Simulation summary

(111)-oriented Pd surface, 11.2 Å thin film | PBE | D(E) averaged from about 0.2 eV below to about 0.2 eV above E_F: 2.188 states/eV per atom
alpha-Sr2CrO4 (I4/mmm) | PBE | D(E) averaged from about 0.2 eV below to about 0.2 eV above E_F: 0.367 states/eV per atom | spin polarization near E_F: 96.13 % | maximum local spin moment: 1.738 Bohr magnetons
(111)-oriented cubic ordered Ca0.25Sr0.75 surface (Pm-3m), 10.2 Å thin film | PBE (remark: doubtful) | D(E) averaged from about 0.2 eV below to about 0.2 eV above E_F: 1.336 states/eV per atom
(111)-oriented Rh surface, 10.9 Å thin film | PBEsol | D(E) averaged from about 0.2 eV below to about 0.2 eV above E_F: 1.532 states/eV per atom
(001)-oriented Al surface, 22.1 Å thin film | r2SCAN | D(E) averaged from about 0.2 eV below to about 0.2 eV above E_F: 0.352 states/eV per atom
tetragonal WAlAs (I4mm) | rSCAN | D(E) averaged from about 0.2 eV below to about 0.2 eV above E_F: 0.121 states/eV per atom
WMoC (P3m1), (11-20) surface, 7.6 Å film | vdW-DF | D(E) averaged from about 0.2 eV below to about 0.2 eV above E_F: 0.714 states/eV per atom
(110)-oriented orthorhombic TiGeSi surface (F222), 6.4 Å thin film | PBEsol | D(E) averaged from about 0.2 eV below to about 0.2 eV above E_F: 0.508 states/eV per atom
monoclinic NiCu3 (C2/m) | WC | D(E) averaged from about 0.2 eV below to about 0.2 eV above E_F: 0.517 states/eV per atom | average electron speed at the Fermi level: 5.063 10⁵ m/s
Ni2B (I4/mcm), (100) surface, 9.8 Å film | LDA | D(E) averaged from about 0.2 eV below to about 0.2 eV above E_F: 0.695 states/eV per atom
ZrN, (10-10) surface slab, ca. 11 Å thick | WC | D(E) averaged from about 0.2 eV below to about 0.2 eV above E_F: 0.371 states/eV per atom
RhAsI (P3m1) | PBEsol | D(E) averaged from about 0.2 eV below to about 0.2 eV above E_F: 0.492 states/eV per atom | average electron speed at the Fermi level: 5.013 10⁵ m/s
monoclinic ordered Zr0.5Ti0.5Se2 (P2/m), nanosheet, 3 layers thick | LDA (VWN) (remark: doubtful) | D(E) averaged from about 0.2 eV below to about 0.2 eV above E_F: 0.196 states/eV per atom
orthorhombic OsPtO4 (Cmmm) | AM05 | D(E) averaged from about 0.2 eV below to about 0.2 eV above E_F: 0.510 states/eV per atom
rhombohedral BiInAsSb (R3m) | PBEsol | D(E) averaged from about 0.2 eV below to about 0.2 eV above E_F: 0.573 states/eV per atom
TiSb2 (I4/mcm), (101) surface, 4.3 Å film | LDA | D(E) averaged from about 0.2 eV below to about 0.2 eV above E_F: 0.940 states/eV per atom
(100)-oriented monoclinic ZrTiGe2Si2 surface (C2), 8.7 Å thin film | r2SCAN | D(E) averaged from about 0.2 eV below to about 0.2 eV above E_F: 0.415 states/eV per atom
monoclinic VPt2Se6 (C2/m), nanosheet, 1-layer | PBE+D3(BJ) (remark: doubtful: the cell's symmetry or starting geometry may have kept it from a lower structure) | D(E) averaged from about 0.2 eV below to about 0.2 eV above E_F: 0.585 states/eV per atom | spin polarization near E_F: 76.12 % | maximum local spin moment: 1.254 Bohr magnetons
(110)-oriented cubic Sc2PtZn surface (Fm-3m), 9.3 Å thin film | PBEsol | D(E) averaged from about 0.2 eV below to about 0.2 eV above E_F: 0.772 states/eV per atom
(100)-oriented orthorhombic ordered PtGe0.5Si0.5 surface (Pmma), 7.3 Å thin film | r2SCAN | D(E) averaged from about 0.2 eV below to about 0.2 eV above E_F: 0.241 states/eV per atom
FeNiB2 (Pmc21) | PBEsol | D(E) averaged from about 0.2 eV below to about 0.2 eV above E_F: 0.332 states/eV per atom
(100)-oriented tetragonal RuCuAl4 surface (I422), 8.9 Å thin film | PBEsol | D(E) averaged from about 0.2 eV below to about 0.2 eV above E_F: 0.550 states/eV per atom
(010)-oriented orthorhombic Co2P surface, 6.9 Å thin film | PBEsol | D(E) averaged from about 0.2 eV below to about 0.2 eV above E_F: 1.206 states/eV per atom
(100)-oriented tetragonal ThCo2As2 surface (P4/nmm), 8.3 Å thin film | PBEsol | D(E) averaged from about 0.2 eV below to about 0.2 eV above E_F: 0.726 states/eV per atom | spin polarization near E_F: 9.34 % | maximum local spin moment: 0.512 Bohr magnetons